Computed values

DFT-PBEsol run on BaPbZr2O6 (I4mm) (remark: doubtful) finished: hole eff. mass (directional harmonic avg.) = 1.085 m_e
DFT-PBE run on AsAuLi2O4 (P-42m, #111) (remark: doubtful) finished: hole eff. mass (directional harmonic avg.) = 3.455 m_e
DFT-PBEsol run on Rb4Ca3CdCl12 (Im-3m), -0.75% uniaxial strain along [001] (remark: doubtful) finished: hole eff. mass (directional harmonic avg.) = 1.514 m_e
DFT-PBE run on CdIn4O8Zn (F-43m, #216) (remark: doubtful) finished: hole eff. mass (directional harmonic avg.) = 3.748 m_e
DFT-PBE run on YAlO3 (R32) (remark: doubtful) finished: hole eff. mass (directional harmonic avg.) = 1.733 m_e
DFT-r2SCAN run on As2GaIn (Pmn21, #31) finished: hole eff. mass (directional harmonic avg.) = 0.064 m_e
DFT-PBEsol run on HfO8TiZr2 (Immm, #71), (001) biaxial strain, ε = +0.8% finished: hole eff. mass (directional harmonic avg.) = 1.987 m_e, energy difference ΔE with respect to the unstrained lattice = 2.556 meV/atom, ⟨σ∥⟩ (tension positive) = 4.568 GPa
DFT-PBE run on Cl6Cs2InLi (R-3m, #166) finished: hole eff. mass (directional harmonic avg.) = 1.932 m_e
r²SCAN+rVV10 run on GeInS4Sb (R3m, #160) (remark: doubtful: the gap is so narrow that the bands may be inverted) finished: hole eff. mass (directional harmonic avg.) = 0.598 m_e
PW91 run on F5Li3Na2 (I4/mmm, #139), (001) biaxial strain, ε = -1.5% (remark: doubtful) finished: hole eff. mass (directional harmonic avg.) = 3.247 m_e
DFT-PBE run on AsGa4P2Sb (Pmm2, #25) (remark: doubtful: the gap is so narrow that the bands may be inverted) finished: hole eff. mass (directional harmonic avg.) = 0.066 m_e
mBJ run on Mg2O5Zn3 (R3m, #160), 2 GPa finished: hole eff. mass (directional harmonic avg.) = 1.408 m_e
mBJ run on K3Na3Au6As4 (Cm) finished: hole eff. mass (directional harmonic avg.) = 0.304 m_e
DFT-r2SCAN run on InN2Sc (R-3m, #166), under uniaxial strain of -1.5% in the [0001] direction (remark: doubtful) finished: hole eff. mass (directional harmonic avg.) = 0.637 m_e
DFT-PBEsol run on N5Ta3 (Imm2, #44) finished: hole eff. mass (directional harmonic avg.) = 0.488 m_e
DFT-PBE run on Pb2ZrHfO6 (R3m), +1.6% uniaxial strain along [0001], other dimensions held (remark: doubtful) finished: hole eff. mass (directional harmonic avg.) = 1.032 m_e
DFT-PBE run on CsKSnCl6 (F-43m), -2.4% uniaxial strain along [001], other dimensions held (remark: doubtful) finished: hole eff. mass (directional harmonic avg.) = 1.787 m_e
DFT (LDA) run on HfO6PbSrTi (Pmmm, #47), (001) biaxial strain, ε = +1.5% finished: hole eff. mass (directional harmonic avg.) = 0.481 m_e
DFT-r2SCAN run on AlLaO6PbTi (P42/mmc, #131), (001) biaxial strain, ε = -1% finished: hole eff. mass (directional harmonic avg.) = 0.823 m_e, energy difference ΔE with respect to the unstrained lattice = 2.809 meV/atom, ⟨σ∥⟩ (tension positive) = -3.706 GPa
DFT (LDA) run on Mg2SSe (P4/mmm, #123), [110] axis strained by +1.5%, remaining dimensions unchanged finished: hole eff. mass (directional harmonic avg.) = 0.389 m_e
DFT-PBE run on GaInO4Zn (R3m, #160), under uniaxial strain of -0.5% in the [11-20] direction (remark: doubtful) finished: hole eff. mass (directional harmonic avg.) = 0.984 m_e
DFT-PBEsol run on TiO2 (C2221) (remark: doubtful) finished: hole eff. mass (directional harmonic avg.) = 1.439 m_e; vs lab value: TiO2 (anatase, I41/amd): hole mass 0.8 m_e
PBE+D3(BJ) run on Al2MgO6Sn (P-3m1, #164), (0001) in-plane biaxial strain of -3%, no out-of-plane cell relaxation (remark: doubtful: the gap is so narrow that the bands may be inverted) finished: hole eff. mass (directional harmonic avg.) = 0.995 m_e
GLLB-SC run on BaCl4Sn (R-3m, #166) (remark: doubtful) finished: hole eff. mass (directional harmonic avg.) = 2.910 m_e